DFT results

## Mn substituting for Ni at the coincidence interface of NiAl(110) with N-terminated wurtzite AlN(000-1), most stable site, one solute atom per 0.93 nm², matched at 8:11 surface cells, rotated by 12.4°, AlN strained by 3.7% and -2.7%
r²SCAN results
remark: an idealized interface, with no sites tried inside the AlN
shortest Mn-Ni distance from the solute: 2.44 angstrom
shortest Mn-Al distance from the solute: 2.58 angstrom
Bader charge of the Mn solute: 0.43 e
Hirshfeld-partitioned magnetic moment of solute Mn: 3.47 μB
Voronoi cell volume of the Mn solute: 12.1 Å³